Simulation summary

- KRbZrCl4Br2 in I-4: HSE06 energy of mixing from Rb2ZrCl4Br2 and K2ZrCl4Br2 in the I4/m structure 0.845 meV/atom